{"compound": "dissociation of adsorbed Rh(cyclo[CH₂CHCHCHCHCH]) into Rh* and cyclo[CH₂CHCHCHCHCH]* on Rh(100)", "method": "RPBE//rev-vdW-DF2", "remark": "a bond is so stretched that an adsorbate may be little more than its pieces", "ETS − EIS, with the adsorbed reactant as initial state [eV]": 0.24}